- CaMgPdGa2 (space group Imm2): DFT-r2SCAN states at the Fermi level per eV per atom of its element (Ca 3d) 0.54, states at the Fermi level per eV per atom of its element (Pd 4d) 0.22, states at the Fermi level per eV per atom of its element (Ga 4s) 0.057, states at the Fermi level per eV per atom of its element (Ga 4p) 0.69